SCAN run on brookite TiO₂, (010) facet, d_slab = 9.2 Å finished: electron affinity = 5.28 eV [measured: TiO2 (phase not stated): electron affinity = 4.1 eV]
MS-B86bl run on Sn3Se4 in C2/m, (110) surface, 11.5 Å film finished: electron affinity = 4.70 eV
r²SCAN+D4 run on Ga₃Al₂N₂P₃ in Cm, no. 8, (010) facet, d_slab = 3.6 Å finished: electron affinity = 3.29 eV
DFT (PBEsol) run on Sc₂Ga₃AlN₆ in Cmmm, no. 65, (010) facet, d_slab = 12.8 Å finished: electron affinity = 3.38 eV
HSE06+D3 run on HgB₂C₈N₈ in P3̄m1, no. 164, 2D sheet, 2L finished: electron affinity = 4.55 eV
sX-LDA run on CdSn4Se5 in I4/m, (100) surface, 18.6 Å film finished: electron affinity = 3.79 eV
HSE06 hybrid DFT run on MgB₂C₂ in Pnnm, no. 58, (001) facet, d_slab = 6.9 Å finished: electron affinity = 3.43 eV
vdW-DF2 run on Cu2SnCl6, sheet finished: electron affinity = 5.61 eV
DFT-LDA run on BeZn2Te3, (100) film, about 8 Å thick ({110} on the underlying cubic axes), with S for the outermost Te finished: electron affinity = 4.37 eV
DFT (PBEsol) run on PbSbO2I in P21/m, (110) surface, 11.0 Å film finished: electron affinity = 3.56 eV
optB86b-vdW run on post-perovskite CaSnO₃, (110) facet, d_slab = 6.0 Å finished: electron affinity = 3.52 eV
PBEsol+D3 run on SrCaHgAs₂ in Cmc2₁, no. 36, (110) facet, d_slab = 12.7 Å finished: electron affinity = 2.00 eV
HSE06 hybrid DFT run on NaNiO₂ in P2₁/c, no. 14, (010) facet, d_slab = 6.0 Å finished: electron affinity = 3.10 eV
TM run on GaTaO₄ in Pna2₁, no. 33, (100) facet, d_slab = 8.4 Å finished: electron affinity = 4.44 eV
DFT-LDA run on SrSeO₃ in Pnma, no. 62, (100) facet, d_slab = 18.7 Å finished: electron affinity = 2.10 eV
GAM run on InAl3As3Sb in P3m1, (11-20) surface, 8.3 Å film finished: electron affinity = 3.50 eV